Calculations on cubic Al4Y3LaO12 (Im-3m) with BLYP (remark: doubtful: it includes the strain energy of another functional's geometry) yield an energy of mixing from LaAlO3 and YAlO3 in the Pm-3m structure of 3.805 meV/atom. Calculations on cubic Al4YLa3O12 (Im-3m) with MACE-MPA-0+D3(BJ) (machine-learned potential) (remark: doubtful: the cell and its end members may not have kept one structure) yield an energy of mixing from LaAlO3 and YAlO3 in the Pm-3m structure of 2.422 meV/atom.